Computed values

formula	symmetry	system	theory	remark	in-plane migration barrier, (001) plane [eV]
WSi₂	I4/mmm, No. 139	interstitial Sn (Snᵢ) diffusion	PBEsol on r²SCAN geometries	not checked against measurements	2.72